r2SCAN predicts that NaAuSn in Pnma has a density of 8.03 g/cm³, an energy above competing phases of -36 meV/atom, a cohesive energy of 2.97 eV/atom and a states at Fermi level of 0.23 per eV per atom. the Bethe-Salpeter equation (on r2SCAN's bands) gives CoZrCl7 in C2/m, No. 12 a binding energy of the lowest singlet exciton by the Bethe-Salpeter equation of 2.043 eV and a height of the lowest singlet exciton above the lowest triplet of 594.4 meV.